r2SCAN meta-GGA gives Ca5ZnO6 in #12 an average on-site harmonic force constant for calcium of 162 N/m, an average on-site harmonic force constant for zinc of 61 N/m and an average on-site harmonic force constant for oxygen of 125 N/m. r2SCAN+rVV10 predicts that CsOsH2Br8 in #2 has an average on-site harmonic force constant for cesium of 22 N/m, an average on-site harmonic force constant for osmium of 269 N/m, an average on-site harmonic force constant for hydrogen of 85 N/m and an average on-site harmonic force constant for bromine of 89 N/m. r2SCAN meta-GGA gives SmCrS3 in #62 an average on-site harmonic force constant for samarium of 112 N/m, an average on-site harmonic force constant for chromium of 180 N/m and an average on-site harmonic force constant for sulfur of 131 N/m. r2SCAN+rVV10 predicts that In3AsS3 in #8 has an average on-site harmonic force constant for indium of 153 N/m, an average on-site harmonic force constant for arsenic of 172 N/m and an average on-site harmonic force constant for sulfur of 119 N/m.